compound  case  theory  remark  result
Zr2Al2O7 in the amorphous state  one triplet O2 molecule, most stable site in a single supercell, center 1.73 Å from the nearest unperturbed host atom, shortest guest–host distance d(O–O) = 2.46 Å  PBE0-D3(BJ) on r²SCAN+rVV10 geometries  not checked against measurements; a learned potential made the glass; bonds of the glass change; the search can miss sites where the gas takes an electron or reacts  incorporation energy E_inc (free-gas reference, negative means bound) 0.98 eV
B1 lead sulphide  Pb-site Re  r²SCAN+rVV10  -  minimum Re–S interatomic distance in charge state +2 2.47 Å; Re dopant offset from the lattice site at q = +2 0.00 Å